{"formula": "monoclinic HfO₂", "sg": "P2₁/c, #14", "case": "point defect P_O, at the O site with 3 Hf neighbors (average distance 2.08 Å), spin moment 1 μB in the +2 charge state and 0 μB in the +1 charge state, with the +1 charge state in a metastable structure", "xc": "HISS", "remark": "it has rearranged away from the named sites; one charge is never the lowest (negative U); the host also self-traps holes; such values missed their lab check", "0 K emission peak width (FWHM) for capture of a VBM hole by the +1 charge state [eV]": 0.52}
{"formula": "4H-SiC", "sg": "P63mc", "case": "Ni on Si's site, on the hexagonal site of Si, net spin 3 μB at charge -1 and 2 μB at charge -2", "xc": "HSE06", "remark": "such values missed their lab check", "emission bandwidth at 0 K for electron capture by a center of charge -1 [eV]": 0.37, "0 K emission peak width (FWHM) for capture of a VBM hole by the -2 charge state [eV]": 0.36}